* ZrICl in C2/m, 2D form, 1L: LDA calculated smallest direct gap 0.686 eV
* SC16 GaAs in Pa-3, Ir$_{Ga}$, 1 out of 16: N12 (remark: doubtful: it includes the strain energy of another functional's geometry) substitution energy 1.3 eV
* Ti$_2$Pt$_2$InBi in I-42d: HSE calculated band gap 1.2 eV
* Nb2AsP in Imm2, (010) surface, 5.1 Å film: rMS-RPBEl work function 4.4 eV
* Au$_5$Sn in R32, Sb$_{Au}$ (next to 9 Au and 3 Sn), 1 out of 20: HSE (remark: doubtful) substitution energy 0.6 eV
* Hf$_2$TaS$_5$Te in Cm, 2D form, 1L: HSE06+D3(BJ) density of states within about 0.2 eV of the Fermi level 0.280 states/eV per atom
* Zr$_2$Ti$_3$NbN$_6$ in P3m1, neutral Ti$_{Nb}$, 48-atom host supercell: r²SCAN (remark: doubtful: the cells may differ in a second way, such as a distortion that only some of them made, so their differences needn't come from the stated change) largest shift of a host atom 0.113 Å
* YIr$_3$Al$_2$ in P6/mmm: r²SCAN elastic constant C33 335.1 GPa, elastic constant C44 91.29 GPa, Poisson's ratio (Hill average) 0.273, longitudinal speed of sound in a polycrystal 5.251 km/s, transverse speed of sound in a polycrystal 2.933 km/s, elastic Debye temperature 379.2 K
* AgAl (1 0 0) in P4/mmm, d$_{slab}$ = 12.8 Å: HSE work function 4.1 eV
* Zn5SSe3Te in R3m, (11-20) surface, 4.0 Å film: GAM (remark: doubtful: it includes the strain energy of another functional's geometry) surface energy 0.1 J/m²
* ordered Ge$_{0.5625}$Si$_{0.4375}$ in Cm, neutral V$_{Ge}$ (site 4 of 9), Si-rich environment, 48 atoms per supercell: vdW-DF3-opt2 (remark: doubtful: it includes the strain energy of another functional's geometry) defect formation energy 2.9 eV
* CrRh$_8$, thin (100)-oriented layer, film thickness ~8 Å, {110}-oriented with respect to the parent cubic axes, Co in place of the outermost Rh: GGA-PBEsol (remark: doubtful) work function 4.5 eV
* Hf$_2$Zr$_2$Ti$_3$N$_7$ in R3m: LDA (remark: doubtful: it includes the strain energy of another functional's geometry) energy of formation -2.4 eV per atom
* ordered Mg$_{0.5}$Zn$_{0.5}$O (1 0 0) in P-4m2, d$_{slab}$ = 11.3 Å: LDA ionization potential 5.8 eV
* InAl2AsSb2 in Cm: r²SCAN calculated band gap 0.2 eV
* LaRu$_2$Sb$_2$ in Cmme, Pt$_{Ru}$ (5-fold site), 1 out of 12: LDA (remark: doubtful: it includes the strain energy of another functional's geometry) substitution energy -1.3 eV